Task: estimate the HISS result for an O vacancy with 2 N in place of 2 O beside it near the interface of amorphous Al2O3 on β-Ga2O3(-201) (1.1 Å into the β-Ga2O3 from interface 1) (remark: one site in one model; involves a charge at which two N have bonded as N2 or its anion; the defect moves or rebonds away from this site; includes a wider rearrangement of the stack; a broken-symmetry spin state; the same calculation in HSE06 missed its lab check).
Answer: (+6/+2) charge-state transition level above the valence-band edge of β-Ga2O3 2.34 eV and (+4/+2) charge-state transition level above the valence-band edge of β-Ga2O3 2.28 eV